BaAs₂V₂O₈ (R3̄, no. 148) / PBE+U / magnetization M: 0.0 μB/atom
V-phase Ti₄Ni₄Si₇ / DFT (PBE) / magnetization M: 0.0 μB/atom
TiOF2 (P4/mmm), at 4.5 GPa / DFT (PBE) (remark: doubtful) / mh* (harmonic average over directions): 0.739 m_0
ordered W₀.₇₅Mo₀.₂₅Te₂ (P6̄m2, no. 187) / rev-vdW-DF2 / V/N: 25 Å3/atom
Li₂TaNbO₆ (R3̄, no. 148) / DFT (PBEsol) (remark: doubtful: it includes the strain energy of another functional's geometry) / formation energy: -2.7 eV per atom
PtNiAl₂ (Pmn2₁, no. 31), -3% equibiaxial strain in (100) / DFT (PBEsol) / electronic density of states near the Fermi level (within about 0.2 eV): 0.328 states/eV per atom / strain-induced change in total energy: 17.96 meV/atom / ⟨σ∥⟩ (tension positive): -7.108 GPa
LuOI (P4/nmm, no. 129), biaxially strained by +2% in the (001) plane, cell otherwise fixed / PBE+D3(BJ) / lowest optical-branch frequency at the BZ center (negative for an imaginary mode): 44.01 1/cm / average ε∞: 4.963 / directionally averaged long-wavelength refractive index: 2.228 / birefringence (ne − no): -0.232
GaAlB₂N₄ (P3m1, no. 156) / PBE+D3(BJ) / lattice constant a: 2.606 Å / c-axis length: 13.83 Å / calculated density: 3.559 g/cc / mean NN distance: 1.752 Å